Ge1 La2 S5 in #55 by MS1 (remark: doubtful: it includes the strain energy of another functional's geometry) → formation energy per atom -1.51 eV per atom
BaSrTl4S4 in P2/m by rVV10 → formation energy per atom -1.19 eV per atom
As1 O16 P3 Sc2 V2 in #8 by PBEsol → formation energy per atom -2.44 eV per atom
Bi1 Se6 Sn5 in #12 by LDA (remark: doubtful: it includes the strain energy of another functional's geometry) → formation energy per atom -0.38 eV per atom
Ce2 F4 Se1 in #166 by SOGGA (remark: doubtful: it includes the strain energy of another functional's geometry) → formation energy per atom -3.39 eV per atom
C16 Ca5 Mg3 in #69 by r2SCAN → formation energy per atom 0.00 eV per atom
Ag1 Cs2 I6 La1 in #164 by r2SCAN (remark: doubtful: it includes the strain energy of another functional's geometry) → formation energy per atom -1.64 eV per atom
Hf1 Se8 Ti2 V1 in #10 by rVV10 → formation energy per atom -1.00 eV per atom
Co2 Cu1 Ti2 in #127 by PBEsol → formation energy per atom -0.26 eV per atom
B2 Ga1 Mn5 in #140 by r2SCAN → formation energy per atom -0.23 eV per atom
Cd2HgSe2Te in Imm2 by PET-OMAD-S (machine-learned potential) → formation energy per atom -0.39 eV per atom
Ru2CuAl3 in P4/mmm by PET-MAD-S 1.6 (machine-learned potential) → formation energy per atom -0.64 eV per atom
Ag2GeSSe2 in Cmc21 by r2SCAN+D3(BJ)-ATM → formation energy per atom -0.25 eV per atom
Ag3 Au4 Sn2 in #12 by r2SCAN → formation energy per atom -0.04 eV per atom
Ag3 Ca4 Pd1 Zn2 in #5 by PET-OMat-S (machine-learned potential) → formation energy per atom -0.40 eV per atom
Ga1 Y3 Zn2 in #164 by vdW-DF (remark: doubtful: it includes the strain energy of another functional's geometry) → formation energy per atom -0.45 eV per atom
Cd1 Mg2 Te3 in #9 by r2SCAN+D3(BJ)-ATM → formation energy per atom -0.87 eV per atom
F6 Rb2 Rh1 in #164 by r2SCAN → formation energy per atom -2.47 eV per atom
Cd2 Hg2 S5 Zn1 in #8 by MACE-MPA-0 (machine-learned potential) → formation energy per atom -0.46 eV per atom
Ir1 Ni5 Zn4 in #123 by MACE-MPA-0 (machine-learned potential) → formation energy per atom -0.18 eV per atom
N1 P2 W3 in #155 by PBEsol → formation energy per atom -0.19 eV per atom
La4AuZn2Al in C2/m by PET-OMAD-S (machine-learned potential) (remark: doubtful: this method may have relaxed the cell to another structure than the given one) → formation energy per atom -0.49 eV per atom
Cr1 Rh2 in #63 by SevenNet-0 (machine-learned potential) (remark: doubtful: it relaxed to a cell whose proportions differ from the given one's by over 8%) → formation energy per atom -0.10 eV per atom
Cu2 In5 Sr1 in #12 by PBEsol → formation energy per atom -0.20 eV per atom
S1 Se5 Sn5 in #12 by PBEsol → formation energy per atom -0.40 eV per atom
Fe7Co5Pd2 in P4/mmm by HSE06 → formation energy per atom -0.38 eV per atom
ordered Hf<sub>0.2</sub>Zr<sub>0.8</sub>C in #139 by PET-OMat-S (machine-learned potential) → formation energy per atom -0.93 eV per atom
Hf2SnS6 in P-31m by TM (remark: doubtful: it includes the strain energy of another functional's geometry) → formation energy per atom -1.25 eV per atom
Ag1 Ga2 Na1 Se4 in #82 by r2SCAN → formation energy per atom -0.77 eV per atom
Al1 As3 Cd3 Ga2 Se3 in #8 by PBEsol → formation energy per atom -0.43 eV per atom
As1 Hf1 Os1 in #189 by r2SCAN → formation energy per atom -0.63 eV per atom
CsKLi2TiSe4 in P2 by SCAN (remark: doubtful: it includes the strain energy of another functional's geometry) → formation energy per atom -1.46 eV per atom